Computed values

Crystal	Space group	Method	Remark	Alloy formation enthalpy from the Fd-3m parent compounds In2Ir2O7 and Fe2Ir2O7 [meV per atom]
rhombohedral In3FeIr4O14	R-3m	PBEsol	doubtful: the cell and its end members may not have kept one structure	-12.49